crystal & case & theory & remark & Fermi contact term for ³⁵Cl [MHz] & axial part b of the chlorine-35 hyperfine interaction (where A∥ = a + 2b) [MHz] \\
\hline
m-zirconium(IV) oxide & chlorine substituting for oxygen next to the oxygen self-interstitial, charge -2, spin 1/2, on the O site with 3 Zr at a mean 2.09 Å, about C1 symmetry, nucleus: Cl with 4 Zr at 2.46 to 2.79 Å and 6 O at 2.52 to 2.81 Å, part of the defect, 2.48 Å from the atom with the most spin & DD-PBE0 on HSE06 geometries & the isotropic part lacks core polarization & -3.47 & -0.42 \\